Computed values

Q: What does SevenNet-l3i5 (machine-learned potential) give for ordered In0.75Al0.25As0.5Sb0.5 [Cmm2] (-1% strain applied along the [010] axis)?
A: The V/N is 31.1 Å^3/atom.

Q: What does PBEsol+D3(BJ) give for ordered HgS0.5Te0.5 [P-4m2] (+3% isotropic strain within the (001) plane)?
A: The V/N is 29.1 Å^3/atom.

Task: estimate the HSE06+D3(BJ) result for Zr2SnS2Se4 [P3m1].
Answer: V/N 23.1 Å^3/atom

Q: What does r²SCAN give for RbSr2TlI6 [R3]?
A: The V/N is 49.3 Å^3/atom.

Q: What does HSE give for CaLaPdAg [F-43m]?
A: The V/N is 25.2 Å^3/atom.

Q: What does PET-OMat-S (machine-learned potential) give for ordered LaZn0.5Hg0.5HfAs3 [Pm]?
A: The V/N is 23.5 Å^3/atom.

Q: What does HSE give for MgSn4Se5 [R-3m] (-0.5% isotropic strain within the (0001) plane)?
A: The V/N is 25.9 Å^3/atom.

Task: estimate the r²SCAN result for Y6P3TeS2 [C2/m].
Answer: V/N 23.4 Å^3/atom